| formula | space group | case | functional | ΔHf (EF = E_VBM + Eg/2) [eV] |
|---|---|---|---|---|
| AgMg2GaTe4 | I-42m | Ni on Mg's site, in the growth that favours it most | r2SCAN+rVV10 with HSE06 band edges | 0.77 |
| Ca4GeP4 | P42/nmc, #137 | hydrogen in an interstitial position, in the growth that favours it most | r2SCAN with HSE06 band edges | 0.63 |